Computed values

At the r2SCAN meta-GGA level, TiZr<sub>2</sub>N [#194] (lattice fixed to that of Zr<sub>2</sub>InN) shows an average nearest-neighbor distance of 2.496 angstrom and a Ti-site bond length averaged over the 12 nearest neighbours of 3.188 angstrom. According to DFT (PBEsol), zinc-blende AlP (uniaxial ε_[111] = +2%, ε<sub>⊥</sub> = 0) has an average nearest-neighbor distance of 2.380 angstrom, a distance from aluminum to the closest atom in its first coordination shell of 2.380 angstrom and a maximum first-shell Al–neighbour separation r<sub>max</sub> of 2.397 angstrom. According to DFT (PBEsol), rock-salt CaS (+2.4% equibiaxial strain in (001), other strain components zero) has an average nearest-neighbor distance of 2.816 angstrom, a distance from sulfur to the closest atom in its first coordination shell of 2.816 angstrom and a maximum first-shell S–neighbour separation r<sub>max</sub> of 2.883 angstrom. According to DFT (PBEsol), SrSi [#63] (lattice fixed to that of CaSi) has an average nearest-neighbor distance of 2.725 angstrom and a Sr-site bond length averaged over the 15 nearest neighbours of 3.437 angstrom. At the DFT (PBEsol) level, In<sub>3</sub>P<sub>2</sub>Sb [#119] (lattice fixed to that of In<sub>3</sub>P<sub>2</sub>As) shows an average nearest-neighbor distance of 2.547 angstrom and a Sb-site bond length averaged over the 4 nearest neighbours of 2.705 angstrom. According to DFT (PBEsol), beta-Sn (+2% equibiaxial strain in (001), other strain components zero) has an average nearest-neighbor distance of 3.076 angstrom, a distance from tin to the closest atom in its first coordination shell of 3.076 angstrom and a maximum first-shell Sn–neighbour separation r<sub>max</sub> of 3.162 angstrom. At the DFT (PBEsol) level, rutile-type IrO<sub>2</sub> (+2.4% equibiaxial strain in (001), other strain components zero) shows an average nearest-neighbor distance of 1.992 angstrom, a distance from iridium to the closest atom in its first coordination shell of 1.992 angstrom and a maximum first-shell Ir–neighbour separation r<sub>max</sub> of 2.010 angstrom. According to r2SCAN meta-GGA, AuLaGe [#186] (+1.5% equibiaxial strain in (0001), other strain components zero) has an average nearest-neighbor distance of 2.838 angstrom, a distance from gold to the closest atom in its first coordination shell of 2.647 angstrom and a maximum first-shell Au–neighbour separation r<sub>max</sub> of 2.647 angstrom.